Calculated properties

Formula; Space group; System; Functional; Remark; -d ln D/d(1/kBT) at 300 °C, D being the net-transport (not tracer) diffusivity of Y along b [eV]; log10 of the mass-transport (non-tracer) diffusion coefficient of Y along the b axis in cm²/s at 100 °C; log10 of the mass-transport (non-tracer) diffusion coefficient of Y along the b axis in cm²/s at 300 °C; log10 of the mass-transport (non-tracer) diffusion coefficient of Y along the b axis in cm²/s at 400 °C
yttrium monosilicide (YSi); Cmcm; 0.2 at.% excess Si; RPBE + transition-state theory with r2SCAN vibrations; "the same calculation in r2SCAN missed its lab check on diffusion in compounds; a lower path may exist"; 2.01; -32.0; -22.5; -19.9